Simulation summary

SnGeSb4Te8 [P1], neutral tellurium monovacancy (site 3 of 8), 28-atom host supercell, chemical potentials taken from the elemental phases by DFT (PBE) (remark: doubtful) -> E_f 1.36 eV
Li2HCl(11-20) slab [R-3m], 11.6 Å thin film by PW91 (remark: doubtful: it includes the strain energy of another functional's geometry) -> specific surface energy 0.21 J m⁻²